First-principles data

NbScCa2O6 [P2_1/c] was studied in r2SCANh, where its ion-clamped dielectric constant equals 4.29, its frequency of the lowest-lying optic mode at the zone centre equals 111 cm-1 and its highest Γ-point phonon frequency including LO–TO splitting equals 808 cm-1.

Ga4CdBaO8 [P-31m] was studied in r2SCANh, where its ion-clamped dielectric constant equals 3.47, its frequency of the lowest-lying optic mode at the zone centre equals 44 cm-1 and its highest Γ-point phonon frequency including LO–TO splitting equals 898 cm-1.

a CdGeP2 chalcopyrite(001) slab was studied in r²SCAN, where its specific surface energy equals 0.8 J m⁻².

CuGeAsS [R3m] was studied in HSE, where its calculated minimum vertical gap between the valence and conduction bands equals 0.39 eV.

NdMgCu4 [F-43m] was studied in r2SCAN, for the best-conducting or the mean polarisation, where its E_pl of the lowest plasmon mode (best-conducting or average polarization) equals 12.48 eV.

In3Au3Ca [Pmmn] was studied in r²SCAN, where its crystal density equals 10.12 g/cm³, its formation energy with respect to competing phases equals 9 meV atom⁻¹, its cohesive energy (E_coh) equals 3.31 eV atom⁻¹ and its N(E_F) equals 0.32 per eV per atom.

Within r²SCAN, Ba7TiN6 [Pbcn] is found to have a formation energy of -0.9 eV atom⁻¹.

Within Boltzmann equation in r2SCAN, Ba3MgNb2O9 [P-3m1] is found to have a proportion of κ_L due to wave-like phonon tunnelling at 300 K (Boltzmann equation, r2SCAN) of 10.00 %, an anisotropy factor κ_lat(max)/κ_lat(min) at T = 300 K from the BTE with the r2SCAN meta-GGA of 1.09, a lowest directional κ_L at 300 K (r2SCAN, phonon BTE) of 4.87 W/m-K, a mean ratio of phonon line width to phonon frequency at 300 K (DFT-BTE, r2SCAN) of 2.10 % and a mean phonon thermal conductivity at 300 K calculated with the r2SCAN functional of 5.16 W/m-K.

CaSmAlO4 [I4mm] (temperature: 300) was studied in HSE, where its κ_L along the highest-κ_L direction (BTE, HSE06, 300 K) equals 6.61 W/m-K, its orientation-averaged phonon thermal conductivity at 300 K excluding phonon-isotope scattering (BTE with the HSE06 hybrid functional) equals 6.22 W/m-K, its 4ph share of the total scattering rate of heat-carrying phonons at 300 K (HSE06 phonon BTE) equals 11.9 %, its cutoff MFP giving half of the total lattice thermal conductivity at 300 K by the BTE with the HSE06 hybrid functional equals 18.4 nm, its a-axis lattice thermal conductivity at 300 K (BTE, HSE06) equals 6.61 W/m-K and its BTE-calculated LTC along the b axis at 300 K using HSE06 equals 6.61 W/m-K.

Within HSE, In2MnF6 [Imma] is found to have a calculated minimum vertical gap between the valence and conduction bands of 3.52 eV and a calculated E_g^SOC of 3.49 eV.

In5Y3O12 [Ia-3d] was studied in r²SCAN, where its electron density-of-states effective mass equals 0.31 m_e, its DOS effective mass m_d* for holes equals 10.38 m_e, its closest approach in energy of the next band to the lowest conduction band in the vicinity of the CBM equals 1.92 eV, its effective electron mass m_n* in the direction of lowest mass equals 0.32 m_e, its m*_e along the heaviest axis equals 0.32 m_e and its splitting between the spin-up and spin-down conduction band minima equals 0.00 eV.

Within r2SCAN+U, Fe8CoZn3O16 [P-4m2] is found to have a K_0 of 184 GPa.

ZnCu4Pt3 [Immm] was studied in r²SCAN, where its rigidity modulus equals 59 GPa and its Young's modulus E equals 161 GPa.

InHf4C2 [Cmcm] was studied in r2SCAN, from the Fermi surface, where its mean plasma energy ħω_p equals 3.61 eV.

GaCr4S8 [F-43m] was studied in r²SCAN, where its formation energy equals -1.0 eV atom⁻¹.

Within Meep, on r2SCAN, Sn2Co [I4/mcm] (gap: HSE06, wavelength: 365, period: 100, width: 30, height: 150) is found to have a polarization extinction ratio (PER) of the wire grid at 365 nm of 46.5 dB and a transmittance of the wire-grid polariser at a wavelength of 365 nm of 60 %.

SnZnCu2Te2S2 [C2] was studied in HSE, where its V/N equals 24 Å³/atom.

ScPt7Ge2 [I4/mmm] was studied in r²SCAN, where its magnetic moment equals 0.0 μB per atom.

a Ni5Mn2Ge(201) slab [Pbam] was studied in r²SCAN, where its workfunction equals 4.8 eV.

InPS4 [I-4] was studied in HSE06, on the structure from HSEsol, where its electronic contribution to the relative permittivity at the HSE06 level equals 4.97.

Within r²SCAN, Ga3CuLi4 [P-4m2] is found to have an electrical resistivity of a square nanowire 8 nm wide at 300 K (r2SCAN, with any SOC correction) of 22.5 μΩ cm, a r2SCAN Drude scattering time τ of electrons at 300 K, including any SOC correction of 13.4 fs, a phonon contribution to the resistivity at 77 K from Ziman's formula with the r2SCAN functional and any spin-orbit coupling (SOC) correction of 1.23 μΩ cm, a plasma energy ħω_p calculated with r2SCAN, including any SOC shift of 6.39 eV, a (1/ρ)(dρ/dT) of the phonon-limited resistivity at 300 K in r2SCAN with any SOC correction of 0.382 % per K and a maximum-to-minimum directional resistivity ratio from r2SCAN with any spin-orbit coupling correction of 1.05.

a sodalite-type Al6Sr4O12Se(321) slab was studied in r2SCAN+rVV10 (remark: may be polar), where its specific surface energy equals 1.4 J m⁻².

Within r²SCAN, A15 HgTi3 is found to have a formation energy of -0.1 eV atom⁻¹.

CdLaAsO [P4/nmm] (carriers: holes) was studied in full matrix elements in PBEsol, on HSE06's bands, where its μ_p (full-matrix-element calculation) equals 75 cm²/(V s).